Computed values

Task: estimate the r²SCAN result for orthorhombic YNiGa (#62).
Answer: ρ × λ (worst axis) 23.2 ×10⁻¹⁶ Ω m²

Q: What does r²SCAN+rVV10 give for rhombohedral Bi$_2$Te$_2$S (#160)?
A: The electron effective mass in the ab plane is 0.19 m0 and the effective electron mass in the c direction is 0.62 m0.

Q: What does r²SCAN give for monoclinic SrAg$_2$SiSe$_2$S$_2$ (#5)?
A: The energy separation ΔE to the next valence band is 1.62 eV.

Task: estimate the r²SCAN+rVV10 result for tetragonal SrNiBi$_2$ (#129).
Answer: magnitude of the Ni quadrupole coupling constant 1.12 MHz and highest Ni NQR frequency 0.559 MHz

Q: What does r²SCAN+U give for monoclinic MnSiF$_6$ (#14)?
A: The elastic modulus c$_{11}$ is 51.8 GPa, the elastic modulus c$_{12}$ is 28.2 GPa, the elastic modulus c$_{13}$ is -17.6 GPa, the elastic modulus c$_{22}$ is 71.7 GPa, the elastic modulus c$_{23}$ is -1.6 GPa and the elastic modulus c$_{33}$ is 120 GPa.

Task: estimate the r²SCAN result for Cu2AuAl (I4/mmm).
Answer: total DOS at the Fermi energy calculated with SOC 0.26 per eV per atom

Task: estimate the r²SCAN result for orthorhombic Ni$_2$IrCu (#65).
Answer: L* (CIELAB colour) 86, a* (CIELAB colour) 0.00, colour coordinate b* 3 and C* (CIELAB color) 3

Task: estimate the r²SCAN+rVV10 result for C5H8N2O (P-1).
Answer: electron effective mass at 13° from the normal to the ab plane 2.1 m0, effective electron mass at 8° to the a direction 3.7 m0 and electron effective mass at 22° from the normal to the ac plane 8.4 m0

Task: estimate the r²SCAN result for tetragonal La$_2$Rh$_4$Ge$_3$P (#115).
Answer: 5d-projected electron count per La site in the occupied bands 2.1, mean energy of the filled lanthanum 5d states measured from the Fermi level -2.84 eV, 4f-projected electron count per La site in the occupied bands 0.2, mean energy of the filled lanthanum 4f states measured from the Fermi level -1.97 eV, 4d-projected electron count per Rh site in the occupied bands 8.3 and mean energy of the filled rhodium 4d states measured from the Fermi level -2.88 eV

Task: estimate the r²SCAN result for orthorhombic SrAg$_2$GaSn (#44).
Answer: elastic modulus c$_{11}$ 94.1 GPa, elastic modulus c$_{12}$ 24.1 GPa, elastic modulus c$_{13}$ 50.1 GPa, elastic modulus c$_{22}$ 90.8 GPa, elastic modulus c$_{23}$ 53.0 GPa and elastic modulus c$_{33}$ 94.0 GPa

Q: What does r²SCAN give for rhombohedral ScGaO$_3$ (#148)?
A: The Bader partial charge averaged over Sc sites is 2.09 e, the Bader partial charge averaged over Ga sites is 2.00 e and the Bader partial charge averaged over O sites is -1.36 e.

Task: estimate the r²SCAN result for SrAu3Ga2 (C2/m).
Answer: bare plasma frequency ω$_{pl}$ 3.70 eV, root-mean-square Fermi velocity 5.63 ×10⁵ m/s, product of electrical resistivity ρ and carrier mean free path λ 21.6 ×10⁻¹⁶ Ω m², minimum plasma frequency 2.89 eV, largest intraband plasma frequency 4.47 eV and resistivity–mean free path product along the best axis 14.6 ×10⁻¹⁶ Ω m²

Q: What does r²SCAN give for BaSrHf2O6 (#121)?
A: The 5p-projected electron count per Ba site in the occupied bands is 5.9, the centre of gravity of the occupied Ba 5p states with respect to the top of the valence band is -10.24 eV, the 5d-projected electron count per Hf site in the occupied bands is 1.8, the centre of gravity of the occupied Hf 5d states with respect to the top of the valence band is -2.72 eV, the 2p-projected electron count per O site in the occupied bands is 5.1 and the centre of gravity of the occupied O 2p states with respect to the top of the valence band is -1.68 eV.

Task: estimate the r²SCAN result for tetragonal Sr$_2$MnPt$_4$Si$_3$ (#115).
Answer: magnitude of the Mn quadrupole coupling constant 30.5 MHz and highest Mn NQR frequency 9.14 MHz

Task: estimate the r²SCAN shifted to the HSE06 gap result for monoclinic Ac$_2$Ta$_2$O$_7$Cl$_2$ (#12).
Answer: n$_∞$ 2.05, electronic dielectric constant 4.19, n(589 nm) 2.09, long-wavelength refractive-index anisotropy 0.032, birefringence Δn at 589 nm 0.039 and ν$_d$ 36

Q: What does r²SCAN+rVV10 give for monoclinic Bi$_2$InSe$_4$Cl (#12)?
A: The formation energy from the elements is -0.7 eV per atom.

Q: What does HSE give for orthorhombic KCoF$_4$ (#63)?
A: The computed minimum direct band gap is 4.36 eV.

Q: What does r²SCAN give for tetragonal VCr$_2$ (#139)?
A: The average interband contribution to Im(ε) in the 800–2500 nm range is 17.

Q: What does r²SCAN give for tetragonal Pr$_2$Pt$_2$In (#127)?
A: The V/N is 24 Å³/atom.

Q: What does r²SCAN give for HfTiZn (I4mm)?
A: The total DOS at the Fermi energy calculated with SOC is 0.80 per eV per atom and the cohesive energy with SOC is 4.23 eV per atom.

Task: estimate the GW (G0W0@r²SCAN) result for CuAu-ordered CuInS$_2$ (#115).
Answer: spectral weight of the quasiparticle peak at the VBM 0.64 and spectral weight of the quasiparticle peak at the CBM 0.71

Task: estimate the r²SCAN result for scheelite-type LuVO$_4$.
Answer: magnitude of the V quadrupole coupling constant 7.00 MHz, highest V NQR frequency 1.50 MHz, oxygen electric field gradient (V$_{zz}$) 3.19 ×10²¹ V/m², O quadrupolar asymmetry parameter η$_Q$ 0.65, magnitude of the O quadrupole coupling constant 1.97 MHz and highest O NQR frequency 0.554 MHz

Task: estimate the r²SCAN+rVV10 result for tetragonal La$_2$YInO (#123).
Answer: lanthanum electric field gradient (V$_{zz}$) -6.18 ×10²¹ V/m², La quadrupolar asymmetry parameter η$_Q$ 0.25, magnitude of the La quadrupole coupling constant 30.8 MHz, highest La NQR frequency 6.55 MHz, yttrium electric field gradient (V$_{zz}$) -8.74 ×10²¹ V/m² and Y quadrupolar asymmetry parameter η$_Q$ 0.00

Task: estimate the r²SCAN result for tetragonal Mg$_3$Ir$_5$Si$_2$ (#127).
Answer: density of states at the Fermi level 0.29 per eV per atom

Task: estimate the r²SCAN result for tetragonal Y$_3$Rh$_5$Si$_2$ (#127).
Answer: compression modulus 142 GPa

Q: What does r²SCAN give for LaScNi2P2 (P-3m1)?
A: The reflectivity for light of wavelength 450 nm is 42 %, the reflectivity for light of wavelength 550 nm is 42 %, the reflectivity for light of wavelength 633 nm is 43 % and the reflectivity for light of wavelength 650 nm is 44 %.

Q: What does r²SCAN give for Fe4AgAl5 (P4/mmm)?
A: The Bader partial charge averaged over Fe sites is -1.70 e, the Bader partial charge averaged over Ag sites is -0.94 e and the Bader partial charge averaged over Al sites is 1.55 e.

Task: estimate the r²SCAN result for orthorhombic SmEuCuS$_3$ (#62).
Answer: maximum sphere-projected spin moment m$_s$ without 4f moments on Sm 6.82 Bohr magnetons and energy difference E$_{non}$-AM − E$_{AM}$ between the most stable non-altermagnetic and altermagnetic orders -0.4 meV per magnetic atom

Q: What does r²SCAN give for orthorhombic YNiZn (#51)?
A: The Y 4d partial density of states at the Fermi level per eV per Y atom is 0.83, the Ni 3d partial density of states at the Fermi level per eV per Ni atom is 0.42 and the Zn 3d partial density of states at the Fermi level per eV per Zn atom is 0.010.

Task: estimate the r²SCAN shifted to the HSE06 gap result for LiVTe3O12 (P2).
Answer: n$_∞$ 2.09, electronic dielectric constant 4.36, n(589 nm) 2.18, long-wavelength refractive-index anisotropy 0.100, birefringence Δn at 589 nm 0.103 and ν$_d$ 15

Q: What does r²SCAN + spin-orbit coupling give for triclinic C$_{18}$H$_{14}$Cl$_2$N$_2$Zn (#2)?
A: The SOC-induced valence-band spin splitting is 0.00 meV, the linear-in-k valence-band spin-splitting parameter is 0.00 eV Å, the spin-splitting energy ΔE (CB) is 0.00 meV and the spin-splitting parameter α of the conduction band is 0.00 eV Å.

Task: estimate the HSE result for trigonal BaMgSbH (#156).
Answer: computed minimum direct band gap 2.74 eV, computed E$_g$ (with SOC) 2.15 eV and computed E$_g$^dir (with SOC) 2.57 eV